| crystal | space group | functional | result |
|---|---|---|---|
| Ti4Ta5Nb4 | C2/m | r2SCAN meta-GGA | Ti 3d PDOS per atom integrated over occupied states 2.8; Ti 3d-band center vs. EF (occupied states) -1.19 eV; Ta 5d PDOS per atom integrated over occupied states 4.0; Ta 5d-band center vs. EF (occupied states) -1.69 eV; Nb 4d PDOS per atom integrated over occupied states 4.4; Nb 4d-band center vs. EF (occupied states) -1.65 eV |
| cobalt iron fluoride (CoFe₂F₈) | I-42m, no. 121 | r²SCAN+U | Co 3d PDOS per atom integrated over occupied states 7.1; occupied Co 3d band center relative to the valence band maximum -2.14 eV; Fe 3d PDOS per atom integrated over occupied states 5.5; occupied Fe 3d band center relative to the valence band maximum -6.39 eV; F 2p PDOS per atom integrated over occupied states 5.7; occupied F 2p band center relative to the valence band maximum -3.59 eV |